{"compound": "AlN", "system": "thin (0001)-oriented layer, about 15 Å thick, with Sc for the outermost Al", "method": "PBEsol", "electron affinity (EA) [eV]": 1.1}